When a free-standing rutile (P42/mnm) TiO<sub>2</sub>(110) slab with 6 cation layers (2×1 cell, bare, doped with 2 Nd for Ti and 1 O vacancy per 38 Å² cell, dopants in the outermost cation layer) is calculated with PBEsol on r²SCAN+rVV10 geometries (remark: not checked against measurements), the solution energy (taking up hexagonal Nd2O3 and giving off rutile TiO2) is 0.266 eV per Nd and the vacuum-level offset of the doped film minus that of the undoped film (dopant-side face relative to the opposite face) is 0.06 eV.